Simulation summary

Task: estimate the r2SCAN+rVV10 result for Na<sub>3</sub>Se<sub>6</sub>Sn<sub>2</sub>Ta (C2/m).
Answer: splitting of the top two valence bands 1.58 eV

Q: What does r2SCAN+rVV10 give for SScSeTl (R3m)?
A: The splitting of the top two valence bands is 0.63 eV.